N<sub>3</sub>Ta<sub>2</sub>Zr [Ima2, orthorhombic]
functional: GGA-PBEsol
formation energy per atom: -1.48 eV/atom

AgCuGeHgS<sub>4</sub> [I-4, tetragonal]
functional: PET-MAD-S 1.6 (machine-learned potential)
formation energy per atom: -0.36 eV/atom

HfMgSc<sub>2</sub> [P4/mmm, tetragonal]
functional: HSE
formation energy per atom: -0.04 eV/atom

In<sub>2</sub>PTi<sub>6</sub> [P-62m, hexagonal]
functional: MS2
remark: doubtful: it includes the strain energy of another functional's geometry
formation energy per atom: -0.50 eV/atom

AsCuPd [P4/nmm, tetragonal]
functional: PET-MAD-S 1.6 (machine-learned potential)
formation energy per atom: -0.16 eV/atom

S<sub>7</sub>Sn<sub>3</sub>TeZr [P3m1, trigonal]
functional: r2SCAN+D3(BJ)
formation energy per atom: -0.81 eV/atom

BaGa<sub>2</sub>Si<sub>2</sub>Sr [P4mm, tetragonal]
functional: GGA-PBEsol
formation energy per atom: -0.33 eV/atom

Hf<sub>2</sub>SSeSi<sub>2</sub> [P4mm, tetragonal]
functional: PET-OMAD-S (machine-learned potential)
formation energy per atom: -1.16 eV/atom

Na2ZnGeCl6 [R3]
functional: PET-OMAD-S (machine-learned potential)
formation energy per atom: -1.30 eV/atom

ordered SnSe<sub>0.8</sub>Te<sub>0.2</sub> [Immm, orthorhombic]
functional: rev-vdW-DF2
formation energy per atom: -0.44 eV/atom

Ga3AlPBi2As [Pmm2]
functional: HSE
remark: doubtful: it includes the strain energy of another functional's geometry
formation energy per atom: -0.20 eV/atom

YCd2NbO6 [R3]
functional: SevenNet-l3i5+D3(BJ) (machine-learned potential)
formation energy per atom: -2.25 eV/atom